Simulation summary

Ni2SiO4 (dinickel orthosilicate) (Fd-3m), -1.5% strain along the [111] axis, no transverse cell relaxation | GGA-PBEsol (remark: doubtful) | hole mass (harmonic mean over directions) 1.454 m_e
HfZr2NbS8 (C222) | MACE-MPA-0 (machine-learned potential) | lowest optical phonon at the zone centre (negative if imaginary) -74.46 cm⁻¹
ScHfIn4 (F-43m) | RPA@r2SCAN | formation energy -0.02 eV/atom
KNa2YCl6 (R3) | HSE | calculated smallest direct gap 6.877 eV